Simulation summary

Rb4Au3Se3Br in P-6m2 / HSE06 / calculated bandgap 2.46 eV
trigonal ZnGe2Se3 in P3m1 / HSE06 / calculated bandgap 1.21 eV
rhombohedral PbTiF6 in R-3 / HSE06 / calculated bandgap 6.00 eV
monoclinic BaSb2Se4 in P2_1/c / HSE06 / calculated bandgap 1.64 eV
orthorhombic potassium peroxide in Cmce / HSE06 / calculated bandgap 3.96 eV
K2PdI2Br4 in C2/m / HSE06 / calculated bandgap 0.83 eV
monoclinic Pt2Se5Br4 in P2/m / r²SCAN+D4 / calculated bandgap 0.00 eV
orthorhombic Be2VN3 in Cmc2_1 / evGW0 / calculated bandgap 3.27 eV
LiTh2N3 in Immm / r²SCAN+rVV10 / calculated bandgap 1.25 eV
LaAcAl2O6 in Fm-3m / r2SCAN / calculated bandgap 4.32 eV
monoclinic silver(I) selenide in P2_1/c / r²SCAN+rVV10 / calculated bandgap 0.00 eV [experiment: Ag2Se (phase not stated): band gap 0.15 eV (298 K, direct)]
hexagonal PbZrS2 in P6_3/mmc / PBEsol / calculated bandgap 0.00 eV